Simulation summary

CuNa$_{2}$Sb (#194); rev-vdW-DF2; total magnetic moment per atom 0.00 μB per atom
BeCo$_{3}$U$_{2}$ (#194); PBEsol; total magnetic moment per atom 0.00 μB per atom
ordered Mg$_{0.5}$Hg$_{0.5}$SnP$_{2}$ (#82); r2SCAN+rVV10; total magnetic moment per atom 0.00 μB per atom
Th$_{2}$La$_{3}$Ge$_{3}$ (#193); r2SCAN; total magnetic moment per atom 0.31 μB per atom
ruthenia (#122); r2SCAN; total magnetic moment per atom 0.00 μB per atom
RbGaSe3 (Cc); r2SCAN+rVV10; total magnetic moment per atom 0.00 μB per atom
CoCu$_{11}$Sr$_{3}$RbO$_{16}$ (#8); HSE06; total magnetic moment per atom 0.09 μB per atom
ordered Rb$_{0.5}$Na$_{0.25}$Li$_{0.25}$Sr$_{0.125}$Ca$_{0.875}$I$_{3}$ (#1); r2SCAN+rVV10; total magnetic moment per atom 0.00 μB per atom
Pt$_{6}$YLaRb (#164); r2SCAN; total magnetic moment per atom 0.00 μB per atom
Sc$_{6}$B$_{8}$NF (#156); PBEsol; total magnetic moment per atom 0.00 μB per atom
V$_{2}$Ni$_{6}$O$_{9}$ (#163); PBE0; total magnetic moment per atom 0.00 μB per atom
Pd$_{6}$LaCa (#123); BEEF-vdW; total magnetic moment per atom 0.00 μB per atom
Ag2CuAsO4 (P1); r2SCAN+rVV10; total magnetic moment per atom 0.00 μB per atom
PtLaSi (#109); r2SCAN; total magnetic moment per atom 0.00 μB per atom
ordered Ba$_{0.5}$Sr$_{0.5}$HfO$_{3}$ (#123); r2SCAN; total magnetic moment per atom 0.00 μB per atom
tantalum tetratelluride (#130); r2SCAN+rVV10; total magnetic moment per atom 0.00 μB per atom